First-principles data

Calculations on a vacuum-separated Hf0.5Zr0.5O2 (111) slab containing 5 cation planes and constructed from the non-centrosymmetric orthorhombic structure (space group Pca2_1) (1 O²⁻ per 91 Å² in excess on the positive surface with an equal deficit on the negative surface, 1×2 cell, Hf and Zr occupying alternate planes, polar along c) with r²SCAN+rVV10 (remark: not checked against measurements) yield an expansion (+) or contraction (−) of the 1–2 cation layer spacing relative to bulk (numbering starts at the face the polarization points toward) of 1.7 %, an expansion (+) or contraction (−) of the 2–3 cation layer spacing relative to bulk (numbering starts at the face the polarization points toward) of -0.4 %, an expansion (+) or contraction (−) of the 3–4 cation layer spacing relative to bulk (numbering starts at the face the polarization points toward) of 0.0 % and an expansion (+) or contraction (−) of the 4–5 cation layer spacing relative to bulk (numbering starts at the face the polarization points toward) of 0.0 %.